Relaxed structures from a DFT study of Nb on Si's site at the C core of the 30° Shockley partial in SiC (F-43m)

They can include metastable forms and reference structures, such as a clean host or a free molecule. Learned potentials proposed many of the starting structures, and made any amorphous part.

The defect in the dipole's cell (C288NbSi287, charge -1), relaxed in r2SCAN:
576
Lattice="16.4965 -15.1155 0.7512 15.6266 15.1155 -0.6638 0 0 12.3218" pbc="T T T"
C 9.617 7.237 -0.271
Si 20.346 5.355 -0.165
C 20.326 7.233 -0.17
Si 11.413 7.858 -0.187
Si 22.096 7.88 -0.225
C 11.425 9.75 -0.166
C 16.862 2.198 -0.052
Si 13.286 2.82 -0.085
Si 18.623 2.834 -0.078
C 13.232 4.71 -0.139
C 18.578 4.717 -0.122
Si 15.012 5.338 -0.119
C 14.992 7.225 -0.13
Si 16.774 7.855 -0.126
C 16.777 9.74 -0.101
Si 13.222 10.372 -0.105
Si 18.56 10.372 -0.119
C 18.584 12.254 -0.066
Si 16.942 0.311 0.033
C 13.265 12.261 -0.035
Si 15.065 12.897 -0.015
C 9.897 -0.348 0.119
Si 11.622 0.289 0.051
Si 9.954 -2.227 0.231
Si 20.633 -2.188 0.18
C 22.519 -5.334 0.317
C 24.32 -2.763 0.335
Si 8.233 -4.738 0.371
Si 24.314 -4.684 0.388
C 8.217 -2.887 0.366
C 6.461 -5.371 0.458
Si 4.744 -2.224 0.56
Si 26.147 -2.176 0.654
C 4.809 -0.341 0.67
Si 3.09 0.299 0.738
C 31.668 -0.323 0.849
Si 29.92 0.315 0.899
C 3.208 2.202 0.913
C 26.298 -0.288 0.956
Si 5.012 2.806 0.981
C 5.091 4.709 1.047
Si 26.52 2.895 1.137
C 26.544 4.765 1.168
Si 6.895 5.322 1.199
Si 8.711 7.871 1.243
C 24.749 2.348 1.257
C 10.535 4.694 1.333
Si 22.996 5.396 1.287
C 22.985 7.262 1.296
Si 10.615 2.792 1.422
Si 21.274 2.85 1.402
C 15.911 4.711 1.43
C 21.239 4.732 1.366
Si 12.323 5.332 1.386
Si 17.684 5.343 1.419
C 12.309 7.224 1.367
C 17.662 7.226 1.41
Si 14.098 7.852 1.408
Si 19.438 7.858 1.383
C 14.107 9.742 1.434
C 19.434 9.735 1.406
Si 15.897 10.371 1.45
C 23.087 -0.311 1.492
C 8.885 2.081 1.457
C 14.194 2.194 1.479
C 19.52 2.206 1.467
Si 15.961 2.825 1.477
C 15.933 12.26 1.511
Si 17.726 12.896 1.499
C 12.533 -0.328 1.612
C 17.851 -0.318 1.584
Si 14.283 0.306 1.579
Si 19.604 0.321 1.552
Si 24.725 0.53 1.592
C 14.391 -12.904 1.694
Si 16.174 -12.274 1.672
C 16.226 -10.383 1.73
Si 18.012 -9.756 1.74
Si 16.22 -4.72 1.738
C 16.178 -2.835 1.688
Si 12.605 -2.212 1.702
Si 17.944 -2.203 1.684
Si 8.964 0.21 1.692
Si 12.689 -9.737 1.779
C 12.692 -7.858 1.796
C 18.03 -7.865 1.763
Si 14.464 -7.231 1.764
Si 19.817 -7.24 1.797
C 14.449 -5.349 1.752
C 19.811 -5.348 1.78
Si 10.885 -4.729 1.811
Si 21.596 -4.713 1.829
C 10.855 -2.855 1.772
C 21.557 -2.824 1.764
Si 23.333 -2.16 1.786
C 23.413 -7.884 1.919
Si 9.134 -7.232 1.889
C 9.121 -5.364 1.898
C 25.219 -5.333 1.965
Si 5.582 -4.747 2.022
Si 7.353 -2.24 1.961
C 7.372 -0.453 2.049
Si 27.026 -4.728 2.113
C 5.587 -2.887 2.07
C 27.062 -2.836 2.189
Si 5.788 0.267 2.242
Si 28.881 -2.218 2.265
C 2.19 -0.324 2.272
Si 0.441 0.311 2.322
C 29.021 -0.324 2.417
Si 27.291 0.322 2.505
C 5.967 2.175 2.5
C 27.372 2.222 2.646
Si 25.66 5.389 2.729
Si 7.816 2.712 2.832
Si 23.89 2.951 2.825
C 7.813 4.651 2.767
C 23.877 4.802 2.815
Si 9.608 5.31 2.844
C 9.608 7.222 2.809
C 22.165 2.225 2.942
C 13.23 4.706 2.943
Si 20.347 5.353 2.915
C 20.327 7.231 2.911
Si 11.405 7.85 2.894
Si 22.098 7.872 2.856
C 11.419 9.748 2.914
Si 22.225 0.333 3.042
C 11.526 2.175 2.994
C 16.865 2.198 3.028
Si 13.29 2.816 3.006
Si 18.625 2.833 3.002
C 18.579 4.717 2.958
Si 15.01 5.337 2.963
C 14.991 7.224 2.951
Si 16.773 7.854 2.955
C 16.777 9.74 2.981
Si 13.217 10.37 2.976
Si 18.56 10.372 2.963
C 13.256 12.261 3.048
C 18.588 12.258 3.019
C 15.2 -0.321 3.128
C 20.489 -0.31 3.12
Si 16.95 0.311 3.11
Si 15.056 12.897 3.066
C 17.045 -12.906 3.202
Si 18.839 -12.28 3.215
C 13.516 -2.842 3.243
C 18.857 -2.833 3.249
Si 15.274 -2.206 3.215
Si 11.633 0.281 3.154
Si 13.522 -12.267 3.252
C 13.564 -10.378 3.302
C 18.899 -10.385 3.279
Si 15.343 -9.75 3.279
Si 20.695 -9.766 3.335
C 15.354 -7.862 3.3
Si 11.802 -7.234 3.347
Si 17.134 -7.235 3.299
C 11.788 -5.36 3.337
C 17.122 -5.348 3.286
Si 13.552 -4.723 3.292
Si 18.901 -4.72 3.303
Si 9.969 -2.244 3.332
Si 20.63 -2.194 3.264
C 9.904 -0.38 3.253
C 10.031 -7.863 3.404
C 20.719 -7.866 3.352
Si 22.513 -7.24 3.432
C 22.52 -5.33 3.397
C 24.329 -2.752 3.411
C 6.463 -5.378 3.542
Si 8.238 -4.754 3.469
Si 24.317 -4.68 3.467
C 8.222 -2.889 3.493
Si 4.751 -2.226 3.642
Si 26.176 -2.188 3.732
C 4.848 -0.333 3.775
Si 3.104 0.304 3.833
C 31.648 -0.323 3.929
C 26.412 -0.32 4.047
Si 29.901 0.315 3.987
Si 24.77 0.528 3.956
C 3.24 2.205 3.99
Si 5.059 2.814 4.049
C 5.096 4.714 4.131
Si 26.533 2.902 4.221
C 26.549 4.768 4.248
C 24.778 2.342 4.343
Si 6.902 5.312 4.265
Si 8.707 7.868 4.321
C 8.762 2.111 4.438
C 10.521 4.683 4.413
C 21.237 4.729 4.447
Si 22.994 5.392 4.375
C 12.303 7.218 4.447
C 22.986 7.254 4.379
C 19.517 2.206 4.547
Si 10.562 2.78 4.482
Si 21.271 2.849 4.486
C 15.912 4.711 4.51
Si 12.314 5.323 4.464
Si 17.684 5.342 4.499
C 17.661 7.224 4.491
Si 14.093 7.848 4.487
Si 19.436 7.853 4.463
C 14.104 9.738 4.513
C 19.43 9.73 4.488
Si 15.892 10.369 4.529
C 23.196 -0.274 4.598
Si 19.594 0.321 4.641
C 14.204 2.194 4.561
Si 15.966 2.826 4.559
C 15.925 12.257 4.589
Si 17.714 12.897 4.576
C 12.574 -0.334 4.686
C 17.845 -0.318 4.668
Si 14.308 0.306 4.656
C 14.384 -12.904 4.774
Si 16.169 -12.273 4.753
C 16.223 -10.381 4.81
Si 18.01 -9.753 4.821
C 18.029 -7.861 4.843
Si 14.464 -7.231 4.845
C 14.45 -5.349 4.833
Si 16.22 -4.72 4.819
C 10.882 -2.878 4.849
C 16.178 -2.835 4.77
C 21.573 -2.81 4.844
Si 12.625 -2.219 4.781
Si 17.943 -2.203 4.766
Si 8.92 0.221 4.788
Si 12.691 -9.735 4.859
C 12.693 -7.857 4.877
Si 19.817 -7.236 4.879
C 19.814 -5.342 4.86
Si 10.898 -4.749 4.889
Si 21.602 -4.705 4.909
Si 23.362 -2.141 4.873
C 23.414 -7.889 4.996
Si 9.143 -7.26 4.963
C 9.141 -5.408 4.967
C 25.217 -5.334 5.045
Si 5.579 -4.763 5.104
Si 7.35 -2.309 5.098
Si 27.022 -4.73 5.198
C 5.577 -2.899 5.156
C 27.056 -2.838 5.282
C 2.166 -0.322 5.341
Si 28.872 -2.212 5.352
Si 0.428 0.313 5.393
Si 5.705 0.275 5.381
C 28.993 -0.318 5.517
Si 27.242 0.335 5.603
C 5.949 2.173 5.599
C 7.337 -0.501 5.679
C 27.369 2.229 5.732
C 7.806 4.664 5.844
Si 25.658 5.381 5.812
Si 7.794 2.741 5.876
Si 23.895 2.907 5.895
C 23.881 4.776 5.892
Si 9.604 5.313 5.921
C 9.607 7.224 5.888
Si 22.096 7.864 5.936
C 22.161 2.225 6.018
C 13.228 4.707 6.021
C 18.579 4.715 6.039
Si 15.009 5.336 6.041
Si 20.346 5.35 5.996
C 14.989 7.223 6.031
C 20.325 7.226 5.991
Si 11.404 7.849 5.973
Si 16.771 7.852 6.035
C 11.42 9.744 5.994
Si 18.552 10.366 6.042
Si 22.258 0.344 6.105
C 11.51 2.178 6.054
C 16.867 2.197 6.11
Si 13.282 2.819 6.075
Si 18.626 2.833 6.084
C 16.771 9.737 6.06
Si 13.216 10.367 6.055
C 18.566 12.249 6.095
C 13.258 12.258 6.125
Si 15.055 12.896 6.145
C 15.202 -0.322 6.216
C 20.505 -0.304 6.184
Si 11.674 0.288 6.201
Si 16.951 0.311 6.195
C 17.045 -12.904 6.276
Si 13.517 -12.266 6.335
Si 18.846 -12.276 6.287
C 13.521 -2.843 6.33
C 18.859 -2.83 6.328
Si 15.277 -2.207 6.3
Si 20.633 -2.187 6.34
C 9.978 -0.371 6.264
C 13.562 -10.377 6.384
C 18.897 -10.382 6.357
Si 20.696 -9.768 6.414
Si 15.34 -9.748 6.36
C 15.353 -7.861 6.381
C 20.717 -7.868 6.432
Si 11.802 -7.238 6.431
Si 17.133 -7.233 6.38
C 11.79 -5.364 6.424
C 17.122 -5.346 6.367
Si 13.554 -4.725 6.376
Si 18.902 -4.718 6.383
Si 9.995 -2.261 6.388
C 10.031 -7.87 6.492
Si 22.512 -7.242 6.507
C 22.518 -5.333 6.477
Si 8.262 -4.821 6.529
Si 24.313 -4.684 6.548
C 8.28 -3.003 6.524
C 24.319 -2.762 6.495
C 6.467 -5.391 6.618
Si 4.711 -2.229 6.719
Si 26.146 -2.176 6.815
C 4.731 -0.336 6.846
Si 3.038 0.311 6.914
C 31.65 -0.324 7.004
C 26.298 -0.287 7.116
Si 29.909 0.316 7.057
C 3.219 2.209 7.072
Si 5.046 2.805 7.13
C 5.091 4.708 7.214
Si 26.519 2.894 7.3
C 26.544 4.763 7.334
Si 6.896 5.319 7.338
C 7.37 -0.513 7.43
C 24.749 2.347 7.419
Si 22.997 5.39 7.449
Si 8.706 7.869 7.4
C 8.786 2.139 7.48
Si 10.571 2.801 7.55
C 10.528 4.697 7.49
C 21.239 4.729 7.528
Si 12.318 5.33 7.543
C 12.305 7.222 7.527
C 22.987 7.253 7.458
Si 19.438 7.855 7.542
C 14.197 2.194 7.636
C 19.522 2.206 7.629
Si 15.963 2.826 7.636
Si 21.275 2.848 7.564
C 15.911 4.711 7.589
Si 17.684 5.342 7.579
C 17.662 7.224 7.57
Si 14.094 7.85 7.568
C 14.103 9.739 7.595
C 19.433 9.733 7.563
Si 15.89 10.368 7.611
C 17.854 -0.318 7.75
C 23.087 -0.311 7.654
Si 9.009 0.251 7.723
Si 14.299 0.307 7.74
Si 19.605 0.321 7.715
C 15.92 12.256 7.671
Si 17.706 12.894 7.659
Si 16.166 -12.271 7.828
Si 17.946 -2.203 7.848
C 12.557 -0.329 7.77
Si 24.725 0.53 7.755
C 14.384 -12.903 7.852
C 16.222 -10.38 7.889
Si 18.008 -9.751 7.898
Si 12.688 -9.738 7.942
C 18.027 -7.861 7.923
Si 14.464 -7.232 7.928
C 14.45 -5.349 7.917
C 19.81 -5.346 7.941
Si 16.221 -4.72 7.901
C 10.877 -2.865 7.932
C 16.18 -2.835 7.853
C 21.556 -2.822 7.925
Si 12.623 -2.215 7.864
Si 23.333 -2.159 7.947
C 12.692 -7.859 7.961
Si 19.814 -7.237 7.958
Si 10.896 -4.743 7.974
Si 21.595 -4.711 7.988
Si 7.374 -2.312 8.014
C 23.411 -7.885 8.074
Si 9.143 -7.257 8.054
C 9.14 -5.403 8.061
C 25.218 -5.333 8.125
Si 5.583 -4.756 8.176
C 5.591 -2.889 8.209
Si 27.024 -4.729 8.274
Si 5.803 0.237 8.332
C 27.061 -2.836 8.351
Si 28.878 -2.218 8.426
C 2.138 -0.327 8.425
Si 0.41 0.314 8.479
C 29.018 -0.324 8.579
Si 27.289 0.322 8.668
C 5.973 2.144 8.664
C 27.371 2.222 8.809
Si 7.791 2.755 8.912
C 7.808 4.671 8.914
Si 25.66 5.39 8.897
Si 23.89 2.951 8.989
C 23.877 4.802 8.979
Si 9.609 5.319 8.998
C 9.608 7.227 8.969
Si 22.099 7.874 9.015
C 11.511 2.186 9.127
C 22.165 2.226 9.105
C 13.231 4.709 9.1
C 18.579 4.717 9.119
Si 15.012 5.338 9.121
Si 20.347 5.354 9.076
C 14.992 7.224 9.111
C 20.327 7.232 9.071
Si 11.406 7.853 9.054
Si 16.773 7.854 9.115
C 11.419 9.749 9.075
C 16.775 9.738 9.139
Si 13.216 10.37 9.138
Si 18.557 10.369 9.12
Si 22.225 0.333 9.204
C 16.864 2.198 9.189
Si 13.286 2.82 9.153
Si 18.625 2.834 9.163
C 13.254 12.262 9.21
C 18.581 12.252 9.167
Si 15.054 12.896 9.229
C 9.88 -0.346 9.324
C 15.197 -0.321 9.296
C 20.49 -0.31 9.283
Si 11.626 0.294 9.278
Si 16.949 0.312 9.275
C 17.03 -12.903 9.354
Si 13.52 -12.267 9.414
Si 18.823 -12.273 9.359
C 18.892 -10.38 9.436
Si 15.342 -9.75 9.441
C 17.122 -5.347 9.449
C 13.516 -2.84 9.411
C 18.858 -2.832 9.412
Si 15.274 -2.206 9.381
Si 20.63 -2.194 9.427
C 13.563 -10.378 9.465
Si 20.69 -9.765 9.489
C 15.354 -7.862 9.463
C 20.716 -7.865 9.511
Si 11.802 -7.232 9.514
Si 17.133 -7.234 9.462
C 11.788 -5.357 9.507
Si 13.553 -4.722 9.458
Si 18.901 -4.719 9.465
Si 9.963 -2.233 9.459
C 10.032 -7.862 9.578
Si 22.509 -7.235 9.584
C 22.519 -5.328 9.556
Si 8.24 -4.752 9.601
Si 24.316 -4.679 9.627
C 8.227 -2.886 9.575
C 24.329 -2.752 9.572
C 6.464 -5.374 9.696
Si 4.74 -2.232 9.786
Si 26.176 -2.187 9.893
C 4.801 -0.349 9.859
Si 3.075 0.3 9.955
C 31.642 -0.323 10.096
Si 24.771 0.529 10.12
C 3.2 2.203 10.126
C 26.413 -0.32 10.21
Si 29.897 0.315 10.152
Si 5.009 2.792 10.17
C 5.089 4.702 10.281
Si 26.534 2.903 10.385
C 26.55 4.77 10.414
Si 6.888 5.33 10.399
C 8.822 2.157 10.508
C 24.779 2.342 10.505
Si 22.994 5.4 10.537
C 22.984 7.264 10.541
Si 8.707 7.872 10.48
Si 10.607 2.817 10.635
Si 21.27 2.851 10.647
C 10.537 4.705 10.569
C 21.237 4.733 10.609
Si 12.328 5.337 10.623
C 12.31 7.227 10.607
Si 14.099 7.853 10.648
Si 19.438 7.859 10.623
C 19.434 9.736 10.644
C 14.194 2.195 10.716
C 19.517 2.207 10.709
Si 15.961 2.825 10.717
C 15.911 4.712 10.67
Si 17.684 5.343 10.659
C 17.663 7.226 10.651
C 14.108 9.741 10.674
Si 15.897 10.371 10.69
C 15.933 12.259 10.749
Si 17.725 12.896 10.736
C 12.53 -0.326 10.841
C 17.843 -0.318 10.831
C 23.197 -0.274 10.76
Si 14.283 0.307 10.815
Si 19.593 0.322 10.804
C 14.382 -12.904 10.936
Si 16.166 -12.273 10.912
C 16.177 -2.835 10.934
Si 12.606 -2.211 10.94
Si 17.942 -2.203 10.929
Si 8.945 0.221 10.857
C 16.222 -10.382 10.972
Si 18.009 -9.753 10.98
Si 12.692 -9.734 11.023
C 12.693 -7.856 11.042
C 18.029 -7.861 11.005
Si 14.465 -7.23 11.008
Si 19.817 -7.236 11.039
C 14.449 -5.348 10.997
C 19.815 -5.342 11.022
Si 10.886 -4.727 11.05
Si 16.22 -4.719 10.982
C 10.855 -2.85 11.004
C 21.574 -2.81 11.006
Si 23.363 -2.141 11.035
C 7.323 -0.437 10.987
C 23.408 -7.879 11.149
Si 9.135 -7.233 11.13
C 9.123 -5.366 11.132
Si 21.603 -4.705 11.07
Si 7.347 -2.233 11.15
C 25.217 -5.332 11.206
Si 5.582 -4.744 11.26
C 5.584 -2.882 11.298
Si 27.023 -4.729 11.36
C 27.057 -2.836 11.444
Si 5.737 0.225 11.437
Si 28.874 -2.212 11.515
C 2.182 -0.324 11.496
Si 0.438 0.311 11.555
C 28.996 -0.318 11.683
C 5.798 2.124 11.718
Si 27.244 0.335 11.767
C 27.372 2.228 11.894
C 7.819 4.743 11.984
Si 25.656 5.392 11.974
Nb 7.758 2.661 12.107
Si 23.895 2.911 12.056
C 23.881 4.781 12.053
Si 9.634 5.334 12.083
C 11.513 2.185 12.215
C 22.162 2.227 12.179
C 20.506 -0.304 12.345
Si 22.259 0.345 12.266
C 17.044 -12.906 12.436
Si 18.839 -12.282 12.442
C 15.185 -0.32 12.374
Si 13.521 -12.267 12.498
C 13.565 -10.378 12.546
C 18.898 -10.387 12.517
Si 15.343 -9.75 12.522
C 15.355 -7.862 12.543
Si 17.134 -7.235 12.542
C 17.124 -5.347 12.529
Si 13.548 -4.72 12.535
Si 18.903 -4.718 12.544
C 13.507 -2.838 12.488
C 18.86 -2.831 12.489
Si 15.267 -2.206 12.459
Si 20.695 -9.771 12.568
C 20.718 -7.871 12.591
Si 11.798 -7.229 12.591
C 11.781 -5.352 12.583
C 10.026 -7.852 12.653
Si 22.511 -7.243 12.668
